| Compound | Symmetry | Case | Method | Remark | Result | experiment |
|---|---|---|---|---|---|---|
| B₂CS | I4̄2d, #122 | - | LDA | - | energy of formation -0.29 eV per atom | - |
| Cd₃Hg₃Se₂Te₂S₂ | Cm, #8 | - | HSE06 | - | calculated band gap 0.64 eV | - |
| tungsten mononitride | P6₃mc, #186 | - | r2SCAN+SOC | - | energy of formation -0.23 eV per atom | WN (phase not stated): formation enthalpy = -24 kJ/mol |
| Mg₂CdZnTe₄ | P4̄m2, #115 | - | WC | - | elastic constant C13 34.39 GPa; elastic constant C33 50.80 GPa; elastic constant C44 15.67 GPa; Poisson's ratio (Hill average) 0.360; longitudinal speed of sound in a polycrystal 3.491 km/s; transverse speed of sound in a polycrystal 1.635 km/s | - |
| Hg2InAlBr4 | Cm | - | PBEsol | doubtful | mean electron mass 0.49 electron masses | - |
| Ba₂ScRuO₆ | R3̄m, #166 | on the lattice of Ba2LaRuO6 | PBEsol | - | net moment 0.30 μB per atom | - |
| Ag₂ZnGeTe₄ | I4̄2m, #121 | - | LDA | - | energy of formation -0.08 eV per atom | - |
| D022 MoNi₃ | - | - | r2SCAN | without LO-TO splitting | top optical phonon 262 cm⁻¹ | - |